formula	case	theory	remark	lowest segregation energy, referenced to a substitutional site in bulk Ru (negative values favour segregation) [eV]
Cl at the (10-13)[1-210] symmetric tilt grain boundary in hcp Ru	one solute atom per 0.67 nm²	DFT (r2SCAN)	this method missed its lab check	-1.41